First-principles data

ScCu2S3 [C2/m, monoclinic] by r2SCAN => heat of formation -1.00 eV atom⁻¹
Ba2SiSe4 [Pnma, orthorhombic] by r²SCAN+rVV10 => heat of formation -1.70 eV atom⁻¹
Tl2PbNpI8 [P2/m] by r²SCAN+U => heat of formation -0.88 eV atom⁻¹
CaBa3Ge2 [Ibam, orthorhombic] by r2SCAN => heat of formation -0.64 eV atom⁻¹
PdV2C [R-3m, rhombohedral] by r2SCAN => heat of formation -0.48 eV atom⁻¹
CdSiO3 [P21/c] by r2SCAN => heat of formation -2.37 eV atom⁻¹ [expt.: formation enthalpy -1189 kJ/mol (monoclinic, 298 K)]
AlCuNa2F7 [Imma, orthorhombic] by r2SCAN => heat of formation -3.02 eV atom⁻¹
Al2Ni2Si [Pmmn, orthorhombic] by r2SCAN => heat of formation -0.54 eV atom⁻¹
Nb2Fe6B [I4/mmm] by r2SCAN => heat of formation 0.11 eV atom⁻¹
InCu2Y5 [I4/mcm, tetragonal] by r2SCAN => heat of formation -0.29 eV atom⁻¹
Heusler SnTiPd2 by r2SCAN => heat of formation -0.61 eV atom⁻¹
In2LaCa [I4/mmm, tetragonal] by r2SCAN => heat of formation -0.64 eV atom⁻¹